Rb3Na2OsO6 (C2/m) by r2SCAN => magnitude of the Os spin magnetic moment with spin-orbit coupling 0.39 μB, net spin moment with SOC 0.93 μB per formula unit
Ni₃Pt (I4/mmm, #139) by r2SCAN => magnitude of the Ni spin magnetic moment with spin-orbit coupling 0.86 μB, magnitude of the Pt spin magnetic moment with spin-orbit coupling 0.40 μB, net spin moment with SOC 2.75 μB per formula unit
MnCr₂SbO₈ (Cmmm, #65) by r2SCAN+U => magnitude of the Mn spin magnetic moment with spin-orbit coupling 2.47 μB, magnitude of the Cr spin magnetic moment with spin-orbit coupling 2.14 μB, net spin moment with SOC 2.00 μB per formula unit
Li₂Pb₃PaS₆ (C2/m, #12) by r2SCAN => magnitude of the Pa spin magnetic moment with spin-orbit coupling 0.85 μB, net spin moment with SOC 0.93 μB per formula unit